DFT results

Q: What does r²SCAN give for trigonal AgC2N3 (P3121)?
A: The minimum optical phonon frequency ω_min at the Γ point (imaginary modes negative) is 11.04 cm^-1, the ε∞ (isotropic average) is 3.618, the long-wavelength refractive index n∞ averaged over polarisation directions is 1.902 and the birefringence (ne − no) is 0.632.